DFT results

crystal; space group; system; method; result
Rh-Ni-Pt-Al compound Rh4NiPtAl6; I4/mmm; -; r2SCAN; "N(E) within ~0.4 eV of E_F 0.409 states/eV per atom; highest zone-center phonon frequency of the computed cell 376.7 cm^-1; mixing energy relative to Rh2NiAl3 and Rh2PtAl3 in the P4/mmm structure -2.820 meV per atom"
nickel gallium germanide (Ni9GaGe2); P-3m1; -; PBEsol; E_form -0.34 eV per atom
calcium nickel arsenide (Ca2Ni3As); R-3m; lattice parameters set to Ca2Rh3As values; SevenNet-l3i5 (machine-learned potential); lowest Γ-point phonon frequency excluding acoustic modes (imaginary reported as negative) -46.23 cm^-1
ordered Hg0.75Zn0.25S0.5Te0.5; Pmm2; lattice parameters set to Cd3ZnS2Te2 values; HSE06; calculated E_g^dir 0.266 eV